Calculated properties

When the first transition state in the aqueous cleavage of the Ge-N bond of GeF3-NH2 (a cluster model of the oxidised surface of a nitride of Ge) by H3PO4 (3 further explicit waters, etchant at 1 mol/L, associative path; at this point: Ge-O forms and H transfer) is calculated with ωB97M-V/SMD//B3LYP-D4, the Ge–N(leaving group) Wiberg bond index is 0.89, the charge of the central Ge in Knizia's intrinsic atomic orbital scheme is 1.94 e and the net atomic charge of the leaving N from IAO population analysis is -0.94 e.
When the first transition state in the aqueous cleavage of the Ge-N bond of GeF3-NHGe(OH)3 (a cluster model of the oxidised surface of a nitride of Ge) by HCl (3 further explicit waters, etchant at 1 mol/L, its parts already together, associative path; at this point: Ge-Cl forms) is calculated with ωB97M-V/SMD//B3LYP-D4, the Ge–N(leaving group) Wiberg bond index is 0.91, the charge of the central Ge in Knizia's intrinsic atomic orbital scheme is 1.89 e, the net atomic charge of the leaving N from IAO population analysis is -1.08 e and the WBI of the forming Ge–Cl bond is 0.09.